Formula, Symmetry, Case, Method, "κl,avg (grain size 20 nm, T = 300 K, BTE/r2SCAN+U, mass of one species changed) [W/(m·K)]"
Ga₂UO₆, No. 162, "temperature: 300, grain: 20, mass of: Ga, mass: 52.0", "Boltzmann equation in r2SCAN+U, with Ga's mass set to 52", 5.16